First-principles data

1. TiCuAl6 (space group P4/mmm, No. 123): optB88-vdW (remark: doubtful: it includes the strain energy of another functional's geometry) formation energy per atom -0.17 eV/atom
2. K2Na2Cd4Bi3As (space group I4mm, No. 107): r2SCAN formation energy per atom -0.39 eV/atom
3. CuGaAl (space group F-43m, No. 216): LDA formation energy per atom -0.18 eV/atom
4. BeAg2SnTe4 (space group I-4, No. 82): MACE-MPA-0 (machine-learned potential) formation energy per atom -0.23 eV/atom
5. YRhInAl4 (space group P4/mmm): MS-B86bl formation energy per atom -0.62 eV/atom
6. SrPb3Ga4O10 (space group P1): MS-B86bl (remark: doubtful: it includes the strain energy of another functional's geometry) formation energy per atom -1.50 eV/atom
7. Ti3RhCo2 (space group P4/mmm): BLYP (remark: doubtful: it includes the strain energy of another functional's geometry) formation energy per atom -0.49 eV/atom
8. NaSr2LaTe4 (space group P2/m): PBEsol formation energy per atom -1.53 eV/atom
9. Mg2PtAuGa (space group C2/c, No. 15): SG4 formation energy per atom -0.58 eV/atom
10. CdHg2S2Se (space group Cmc21): r2SCAN formation energy per atom -0.42 eV/atom
11. rhombohedral perovskite LaAlO3: r²SCAN+D3(BJ) formation energy per atom -3.68 eV/atom [experimental value: formation enthalpy -1801.6 kJ/mol (perovskite, 298 K)]
12. CsRbSe (space group F-43m, No. 216): MS2 formation energy per atom -1.14 eV/atom
13. LiYSeTe (space group P3m1): PET-MAD-S 1.6 (machine-learned potential) formation energy per atom -1.75 eV/atom
14. Al2AsSbO8 (space group Cmmm): PBEsol formation energy per atom -2.15 eV/atom
15. La2RuPd (space group P4/mmm): PET-OMat-S (machine-learned potential) formation energy per atom -0.46 eV/atom
16. NiAu4Ag (space group P4/mmm, No. 123): PBEsol formation energy per atom 0.00 eV/atom